Calculations on CsMnIO6 (P312) with r²SCAN+rVV10 yield a shear modulus of 29 GPa and a Young's modulus of 75 GPa.
With r²SCAN+D3, we obtain for OsC3O3I2 (C2/m) an energy of formation of -0.7 eV per atom.
Calculations on lithium hexafluorohafnate (P-31m) with DFT-r2SCAN yield an energy of formation of -3.7 eV per atom.
Calculations on the calcium nickel oxide CaNi2O4 (I41/a) with r²SCAN+U yield a density of 4.63 g/cm³.
Calculations on Sc(OH)2Br (P21/m) with r²SCAN+rVV10 yield an energy of formation of -2.1 eV per atom.
With r²SCAN+U, we obtain for the sodium manganese bromide NaMnBr4 (Fdd2) a volume of 29 Å³ per atom.
With DFT-r2SCAN, we obtain for the manganese iron germanide Mn4FeGe (C2/m) a net moment of 0.0 μB per atom.
Calculations on the scandium titanium manganese carbide Sc2TiMnC4 (Immm) with DFT-PBE yield a shear modulus of 121.9 GPa and a Young's modulus of 299 GPa.
Calculations on copper(II) bromide (C2/m) with rev-vdW-DF2 yield a density of 4.95 g/cm³, an energy above competing phases of -42 meV/atom and a states at Fermi level of 0.69 per eV per atom. As measured, CuBr2 (C2/m) has a density of 4.71 g/cm³ (293 K).
Calculations on maricite sodium nickel phosphate (element: Na) with DFT-r2SCAN yield an energy above rivals once emptied of Na of 54 meV per atom.
Calculations on Cu2AlBS4 (I-4) with DFT-r2SCAN yield a net moment of 0.0 μB per atom.
Calculations on Li3Mn2CAs2 (C2/m) with DFT-r2SCAN yield an energy of formation of -0.5 eV per atom.
Calculations on niobium oxide dibromide (C2) with r²SCAN+rVV10 yield a volume of 23 Å³ per atom.
Calculations on the calcium iridium nitride Ca2IrN2 (I4/mmm) with DFT-r2SCAN yield a largest atomic moment of 0.17 μB and a size of the spin polarisation at Fermi level of 1 %.
Calculations on Ca3Fe(SO4)4 (Pmm2) (element: Fe) with PET-OMat, harmonic (on a structure that the potential relaxed and DFT didn't) yield a lowest optical phonon at Γ (negative if imaginary) by a learned potential of -38 cm⁻¹, a highest phonon at Γ without the LO shift by a learned potential of 1120 cm⁻¹, a lowest phonon among the waves that double the cell (negative if imaginary) by a learned potential of -37 cm⁻¹, a most imaginary phonon (negative, or 0 if there is none) by a learned potential of -38 cm⁻¹ and a top of the phonon spectrum by a learned potential of 1172 cm⁻¹.
Calculations on the rubidium yttrium copper sulfide RbY2CuS4 (Cmcm) with r²SCAN+rVV10 yield a shear modulus of 36 GPa and a Young's modulus of 90 GPa.